VTe2 [#186], at a pressure of 2 GPa
functional: rev-vdW-DF2
volume change: -5.572 %

Sn2Pd4MgSr [#166]
functional: PBEsol
DOS within ~0.2 eV of E_F: 0.448 states/eV per atom

Pb2Lu2O5 [P4/mmm], on the lattice of Ba2Lu2O5
functional: HISS+SOC
elastic stiffness c44: 22.37 GPa

ordered Ge0.875Si0.125 [#215]
functional: r2SCAN
Poisson's ratio from the Hill-averaged bulk and shear moduli: 0.195
Vickers hardness (empirical model): 8.741 GPa
longitudinal sound speed in the polycrystalline material: 5.549 km/s
transverse acoustic velocity v_T in polycrystalline form: 3.416 km/s
elastic Debye temperature θ_D: 397.8 K